| Crystal | System | Method | Remark | Initial-state Si 2p binding-energy shift from the perfect crystal (mean over 3 atoms 2.6 Å from the defect's centre) [eV] | Initial-state Si 2p binding-energy shift from the perfect crystal (mean over 3 atoms 3.1 Å from the defect's centre) [eV] | Initial-state Si 2p binding-energy shift from the perfect crystal (mean over 4 atoms 3.8 Å from the defect's centre) [eV] | Initial-state Si 2p binding-energy shift from the perfect crystal (mean over 3 atoms 4.7 Å from the defect's centre) [eV] | Initial-state Si 2p binding-energy shift from the perfect crystal (mean over 3 atoms 5.0 Å from the defect's centre) [eV] |
|---|---|---|---|---|---|---|---|---|
| Si-I | N_Si-Ga_Si pair, charge 0 | r2SCAN | such values missed their lab check; one k-point can split like atoms by about 0.3 eV; the frozen core may make Si's shifts 10 to 20% too large | 1.00 | -0.27 | 0.14 | -0.02 | -0.01 |